DFT results

ThSe3 (P21/m); r²SCAN+rVV10 (remark: without LO-TO splitting); highest phonon wavenumber at q = 0 (without LO–TO splitting) 288 cm-1